r²SCAN run on CdZn3S3Se (Amm2) finished: energy of formation = -0.86 eV/atom
PET-OMat-S+D3(BJ) (machine-learned potential) run on BaScAuTe3 (Cmcm), -0.8% biaxial strain in the (001) plane finished: energy relative to the unstrained cell = 1.158 meV/atom, mean in-plane stress, positive in tension = -0.799 GPa
GGA-PBEsol run on Hf2Nb2B3 (C2/m), under biaxial strain of +1% in the (001) plane finished: density of states within about 0.2 eV of the Fermi level = 0.473 states/eV per atom, energy relative to the unstrained cell = 2.551 meV/atom, mean in-plane stress, positive in tension = 3.115 GPa
HSE12s+SOC run on PdAl6 (P4/mmm) finished: density of states within about 0.2 eV of the Fermi level = 0.309 states/eV per atom
AM05 run on SrRu2Se6 (P-31m) finished: energy of formation = -0.47 eV/atom
r²SCAN+D4 run on AgAlTe2 (Amm2) (remark: doubtful: it includes the strain energy of another functional's geometry) finished: energy of formation = -0.30 eV/atom
optB86b-vdW run on HfVNb2N2 (Amm2) finished: density of states within about 0.2 eV of the Fermi level = 0.738 states/eV per atom
r²SCAN run on Cr2ZrS4 (C2/m), in the ferromagnetic phase finished: energy of formation = -1.26 eV/atom
SCAN run on PbSe2 (Fm-3m) finished: density of states within about 0.2 eV of the Fermi level = 1.357 states/eV per atom, mean Fermi velocity = 3.764 10⁵ m/s
B3LYP run on CaLa2MnO6 (R-3) finished: largest spin moment on one atom = 2.681 μB
BEEF-vdW run on LaCo2Ga (P63/mmc) (remark: doubtful) finished: density of states within about 0.2 eV of the Fermi level = 1.183 states/eV per atom
r²SCAN run on Ca4CoNi3Ga8 (Cm) finished: volume = 18.0 Å³/atom